{"compound": "bare Cu(111)", "system": "tetrakis(dimethylamido)hafnium adsorbed on a full inhibitor layer of octylphosphonic acid (bound by OctPO3H2 → PC8H18O3* + ½ H2; 5.4 per nm²), 1.48 nm² cell", "method": "r2SCAN+rVV10", "remark": "not checked against measurements", "ΔE_ads for the molecularly adsorbed state (negative = stable) [eV]": -0.55}
{"compound": "a-HfO₂ slab with 6.7 surface OH per nm²", "system": "reaction O-H* + HfCpCl3 → O-Hf(C5H5)Cl2* + HCl (HfCpCl3 = trichloro(cyclopentadienyl)hafnium) at a full inhibitor layer of acetic acid (bound by AcOH + OH* → C2H3O2* + H2O; 6.7 per nm²), less one molecule per cell,, 10 Pa gas pressure, 1.19 nm² cell", "method": "transition-state theory on rev-vdW-DF2//r2SCAN+rVV10", "remark": "not checked against measurements; a surface atom is drawn up, over an unknown barrier; from a constrained structure, not a true saddle; one patch of a glass that a learned potential made; with estimated vibrations", "log10 of net reaction events per site per second at 150 °C, disregarding competing reactions": -19.4, "log10 of net reaction events per site per second at 250 °C, disregarding competing reactions": -16.3, "log10 of net reaction events per site per second at 350 °C, disregarding competing reactions": -14.1}
{"compound": "bare TiN(100)", "system": "reaction C2H5S* → C2H4 + S* + H* at a full inhibitor layer of ethanethiol (bound by EtSH → C2H5S* + ½ H2; 5.0 per nm²), 1.78 nm² cell", "method": "r2SCAN+rVV10", "remark": "this method missed its lab check on layers' densities and losses", "activation energy barrier [eV]": 2.20, "heat of reaction at the DFT energy level (ΔE), to adsorbed products [eV]": 2.00, "energy change of reaction, with the gaseous product released from the surface [eV]": 2.05, "energy of desorption of the volatile product [eV]": 0.05}
{"compound": "bare Ru(0001)", "system": "tris(tert-butoxy)(hydroxy)silane adsorbed on a full inhibitor layer of (dimethylamino)trimethylsilane (bound by SiMe3(NMe2) → SiC5H14N* + ½ H2; 1.9 per nm²), less one molecule per cell,, 1.57 nm² cell, gas at 10 Pa", "method": "transition-state theory on rev-vdW-DF2//r2SCAN+rVV10", "remark": "not checked against measurements; with estimated vibrations", "log10 θ_mol,eq (fractional, non-reactive) at 250 °C": -8.0}
{"compound": "amorphous SiO₂ surface with 4.1 F atoms per nm²", "system": "reaction F* + MoOCl4 → Cl* + MoOFCl3, 10 Pa gas pressure, 1.45 nm² cell", "method": "transition-state theory on HSE06-D3(BJ)//r2SCAN+rVV10", "remark": "r2SCAN+rVV10 missed its lab check on sticking probabilities; a higher saddle may lie on the way; one patch of a glass that a learned potential made; the slab has a lower form", "log10 of net reaction events per site per second at 150 °C, disregarding competing reactions": -8.7, "log10 of net reaction events per site per second at 250 °C, disregarding competing reactions": -7.2, "log10 of net reaction events per site per second at 350 °C, disregarding competing reactions": -6.2, "log10 of net reaction events per site per second at 450 °C, disregarding competing reactions": -5.4}
{"compound": "clean W(110)", "system": "bis(ethylcyclopentadienyl)ruthenium adsorbed on a full inhibitor layer of butanethiol (bound by BuSH → C4H9S* + ½ H2; 6.1 per nm²), less one molecule per cell,, slab cell with a surface area of 1.48 nm²", "method": "optB88-vdW//r2SCAN+rVV10", "remark": "not checked against measurements; the reference layer relaxed to a lower form", "ΔE_ads for the molecularly adsorbed state (negative = stable) [eV]": -0.79}
{"compound": "ZnO(0001) (wurtzite, hydroxylated, bridging OH 5.6/nm²)", "system": "reaction Ru(EtCp)2 → Ru(EtCp)* + EtCp* (Ru(EtCp)2 = bis(ethylcyclopentadienyl)ruthenium) at a full inhibitor layer of aniline (bound by aniline + OH* → C6H6N* + H2O; 4.9 per nm²), less one molecule per cell,, slab cell with a surface area of 1.44 nm²", "method": "rev-vdW-DF2//r2SCAN+rVV10", "remark": "not checked against measurements; a structure isn't fully relaxed; a surface atom is drawn up, over an unknown barrier; from a constrained structure, not a true saddle; the polar slab has an unscreened field", "energy of the transition state with respect to the separated reactants [eV]": 8.18, "activation energy from the adsorbed state [eV]": 8.77, "shift of the transition-state energy by the inhibitor, inhibited less uninhibited surface, each at its best site [eV]": 7.40}
{"compound": "Si(100)-(2×1):Cl with one Cl per dimer atom", "system": "reaction Hf(MeCp)2Me(OMe) → HfC13H17O(Cl)* + CH3* (in which the surface's Si-Cl bond parts, with what it took from the surface in brackets; Hf(MeCp)2Me(OMe) = methoxo(methyl)bis(methylcyclopentadienyl)hafnium), 10 Pa gas pressure, 1.18 nm² cell", "method": "transition-state theory on optB88-vdW//r2SCAN+rVV10", "remark": "r2SCAN+rVV10 missed its lab check on sticking probabilities; with estimated vibrations", "common logarithm of the forward reaction rate coefficient (per second, from the adsorbed state) at 250 °C": -4.7}
{"compound": "clean Mo(110)", "system": "MoCl5 adsorbed on a full inhibitor layer of FC6H4NH2 (bound by FC6H4NH2 → C6H5NF* + ½ H2; 2.6 per nm²), slab cell with a surface area of 1.54 nm²", "method": "transition-state theory on optB88-vdW//r2SCAN+rVV10", "remark": "not checked against measurements; the adsorbed precursor is ionized, so this holds only at about one per cell; with estimated vibrations", "Arrhenius activation energy for molecular desorption (400 °C) [eV]": 1.61, "250 °C rate constant for desorption as the intact molecule, as log10(k/s⁻¹)": 1.3, "400 °C rate constant for desorption as the intact molecule, as log10(k/s⁻¹)": 4.8, "550 °C rate constant for desorption as the intact molecule, as log10(k/s⁻¹)": 7.0}
{"compound": "amorphous Al2O3 with 7.2 OH per nm²", "system": "MoO2Cl2 adsorbed on a full inhibitor layer of butylsilane (bound by SiH3(nBu) + H* → SiC4H11* + H2; 2.7 per nm²), 1.11 nm² cell, gas at 10 Pa", "method": "transition-state theory on optB88-vdW//r2SCAN+rVV10", "remark": "not checked against measurements; one patch of a glass that a learned potential made; the slab has a lower form; with estimated vibrations", "log10 θ_mol,eq (fractional, non-reactive) at 400 °C": -7.8}